First-principles data

| formula | system | method | remark | result |
|---|---|---|---|---|
| hydroxylated monoclinic HfO2(-111), with 2.3 terminal OH and 2.3 bridging OH per nm² | etch step *Hf + *OH + HF(g) → *Hf-F + H2O(g) (HF turning OH into H2O), 1.31 nm² cell | RPBE//r2SCAN+rVV10 | not checked against measurements | adsorption energy before reaction (negative if bound) -0.10 eV; reaction energy (from the separated reactants to the separated products) -0.41 eV; reaction energy (from the separated reactants to the separated products, at the best site found) -0.71 eV; reaction energy (from the separated reactants to the adsorbed products, before desorption) -0.87 eV |
| (0001) surface of β-Si3N4 terminated by NH2 (6.0 nm⁻²) and NH (6.0 nm⁻²) | etch step (*N)2SiF2 + MeOH(g) → (*N)SiF2(OCH3) + *NH (MeOH breaking the Si-N back bond; once the site has reacted with 1 HF; the site also has a dative bond to *NH2), 1.50 nm² cell | RPBE//r2SCAN+rVV10 | not checked against measurements | adsorption energy before reaction (negative if bound) -0.20 eV |